DFT results

| crystal | space group | case | theory | remark | result |
|---|---|---|---|---|---|
| LaAg2O4 | C2/c | neutral Ag-on-La antisite, 28-atom cell | r2SCAN-L | - | density of states within about 0.4 eV of the Fermi level 0.391 states/eV per atom |
| Y12In3Al | P4/mmm | Tl substituting for In (site 2 of 2), 1 in 6 | r2SCAN+rVV10 | - | substitution energy 0.4 eV |
| CHfN4Zr4(010) slab | Imm2 | thickness t = 6.8 Å | PBEsol | - | work function 2.5 eV |
| ordered Mg2Si0.5Ge0.5O4 | F-43m | - | SevenNet-0+D3(BJ) (machine-learned potential) | - | shear modulus (Hill average) 102.6 GPa; Young's modulus (Hill average) 256.1 GPa; highest zone-centre vibration of the computed cell 787.7 cm⁻¹; energy of mixing from Mg2SiO4 and Mg2GeO4 in the Fd-3m structure 2.866 meV/atom; Poisson's ratio (Hill average) 0.248; longitudinal speed of sound in a polycrystal 8.809 km/s |
| BiTaO4 (bismuth tantalum oxide) | Cm | (010) surface plane, thickness t = 5.9 Å | HSE06 | - | ionization energy 6.3 eV |
| O2Te | P212121 | Mn_Te defect, on 1 of 8 sublattice sites | SCAN | - | net spin moment of the cell 3 μB; largest spin moment on one atom 2.562 μB |
| Cu2NPZr6 | C2/m | - | r2SCAN | - | volume 18 Å³/atom |
| C2NZr3 | P-3m1 | - | MACE-MPA-0 (machine-learned potential) | without LO-TO splitting | top optical phonon 591 cm-1 |
| AuLaSTe | R-3m | - | r2SCAN+D3(BJ) | - | density of states within about 0.2 eV of the Fermi level 0.024 states/eV per atom |
| ordered CoIn0.2Al0.8(101) slab | P4/mmm | thickness t = 11.1 Å | r2SCAN | doubtful | surface energy 2.2 J/m2 |
| CS4Se3Y8 | R-3m | neutral S_Se defect, 32 atoms per supercell, pure elements as reference | LDA | doubtful: it includes the strain energy of another functional's geometry | defect formation energy -0.6 eV |
| Y-Au-Zn compound Y2Au4Zn5 | Fmmm | neutral Au_Zn defect (site 3 of 3), 33 atoms per supercell, pure elements as reference | r2SCAN | - | defect formation energy 0.3 eV |
| Pt3Cu4 | C2/m | - | PET-OMAD-S (machine-learned potential) | without LO-TO splitting | top optical phonon 230 cm-1 |
| Al2As2InSb(100) slab | I-4m2 | thickness t = 6.3 Å | HSE03 | - | electron affinity 4.7 eV |
| BrSbTe | P3m1 | nanosheet, 2L | r2SCAN+D3(BJ) | - | mean distance to the nearest neighbour 2.981 Å; height between the outermost atoms 10.16 Å; mean spacing of the layers 6.653 Å |
| L10 FeNi | P4/mmm | Li_Fe defect, on 1 of 16 sublattice sites | r2SCAN | - | density of states within about 0.4 eV of the Fermi level 0.617 states/eV per atom; spin polarisation near the Fermi level -57.93 %; net spin moment of the cell 53.73 μB; largest spin moment on one atom 3.035 μB |
| Ba2PdSe (barium palladium selenide) | R-3m | (11-20) surface plane, thickness t = 9.1 Å | mBEEF | - | electron affinity 2.3 eV |
| beta-AuTi3 | - | Pd_Ti defect, on 1 of 24 sublattice sites | HSE06 | - | substitution energy -0.6 eV |
| V-Ni-Ga compound V2Ni9Ga | P4/mmm | - | r2SCAN | doubtful | largest spin moment on one atom 0.477 μB |
| Co-Ni compound Co3Ni8 | C2/m | - | r2SCAN | - | lattice constant a 7.869 Å; lattice constant b 3.467 Å; lattice constant c 8.799 Å; β of the conventional cell 104.3 ° |
| Rh4Sn3As (rhodium tin arsenide) | Pm | Pd_Rh defect (next to 1 As, 2 Rh and 5 Sn), on 1 of 16 sublattice sites | r2SCAN | - | lattice constant a 5.820 Å; lattice constant b 3.732 Å; lattice constant c 6.586 Å; mean distance from the doped site to its 8 nearest neighbours 2.783 Å; change in volume per atom 0.289 % |
| KLaO2 (potassium lanthanum oxide) | P63/mmc | Sr_K defect, on 1 of 8 sublattice sites | HSE06 | - | calculated widest gap near the Fermi level 4.912 eV; calculated gap between filled and empty levels 0.000 eV |
| Ni2Ge (nickel germanide) | P63/mmc | Cr_Ge defect, doped with 16.7% chromium | HSEsol | doubtful: the cells may be in different spin or electronic states, so their differences needn't come from the stated change | density of states within about 0.4 eV of the Fermi level 0.374 states/eV per atom; net spin moment of the cell 5.331 μB |
| CaZn4Al2 | I4/mmm | Tl substituting for Al, 1 in 8 | r2SCAN | - | lattice constant a 6.808 Å; lattice constant c 5.327 Å; mean distance from the doped site to its 10 nearest neighbours 2.987 Å; change in volume per atom 3.648 % |